* interstitial O in a stack of monoclinic ZrO2(010) between TiN(001) electrodes with 5.5 extra O per nm², embedded 2.4 Å in the electrode at interface 1, 9.2×10¹³ cm⁻²: r2SCAN (remark: one site in one model; the defect moves or rebonds away from this site; not checked against measurements) formation energy with EF at the electrode Fermi level, relative to O2 molecules -0.86 eV
* Si(111) with one H bonded to every outermost Si atom, etch step (*Si)GeHF2 → *SiH + GeF2(g) (GeF2 leaving), A = 1.15 nm² per surface cell: HSE06-D3(BJ)//r2SCAN+rVV10 (remark: r2SCAN+rVV10 missed its lab check on desorption) overall reaction energy to the desorbed products 0.87 eV, energy change on desorption of the gaseous product 0.42 eV
* antipolar HfO2 (orthorhombic, Pbca, No. 61) with site occupancies of 6.25% Ta (cation) and 3.12% N (anion), 0 GPa, Hf30Ta2O62N2 quasirandom supercell, single configuration: LDA (remark: not checked against measurements) theoretical VBM–CBM gap (counting any defect levels) 3.51 eV
* single gas-phase pair of neutral Ca and Ga atoms, Φ = V/VC, with VC the bare-nucleus Coulomb repulsion, lowest electronic state found: scalar-relativistic r2SCAN (remark: not checked against measurements) screening function at an interatomic distance of 1.1 Å 0.00796, screening function at an interatomic distance of 1.2 Å 0.00580, screening function at an interatomic distance of 1.3 Å 0.00423, screening function at an interatomic distance of 1.4 Å 0.00312, screening function at an interatomic distance of 1.5 Å 0.00232, screening function at an interatomic distance of 1.6 Å 0.00174
* aqueous species Fe(NO3)(OH)(H2O)4⁺, octahedral, sextet, ligand bound by 1 O; ligand, in any protonation state: nitrate: B3LYP-D4/C-PCM with 12 explicit outer waters ⟨r(Fe–O_lig)⟩ 2.143 angstrom, mean bond length ⟨Fe–OH⟩ 1.869 angstrom, average Fe–O distance to the coordinated water molecules 2.082 angstrom, number of H-bonds donated by the solute to the outer waters 8, number of solute–outer water hydrogen bonds with the solute as acceptor 3
* the first transition state in the aqueous cleavage of the Si-O bond of Si(OSiH3)(OH)2-OSiH3 (a cluster model of SiO2) by H3PO4, 3 further explicit waters, etchant at 1 mol/L, associative path; at this point: Si-O forms and H transfer: B3LYP-D4/C-PCM length of the Si–O bond to the leaving group 1.631 angstrom, absolute value of the imaginary frequency 109 cm^-1, Si-O distance (forming bond) 2.264 angstrom, attack angle relative to the bond to the leaving group 80 °
* amorphous In-Ga-Zn oxide (In:Ga:Zn = 4:2:3), O atom (bonded to 1 In and 3 Zn at 1.89 to 2.14 Å), defect-free, quenched sample 4: HSE06 on r2SCAN geometries (remark: such values missed their lab check; a learned potential made the glass) ¹⁷O quadrupole coupling constant (C_Q) -2.12 MHz
* single gas-phase pair of neutral K and Cu atoms, pair energy minus the sum of the isolated-atom energies, lowest state found: scalar-relativistic ωB97M-V (remark: not checked against measurements) interaction energy at a separation of 1.8 Å 1.695 eV, interaction energy at a separation of 2 Å 0.134 eV, interaction energy at a separation of 2.2 Å -0.745 eV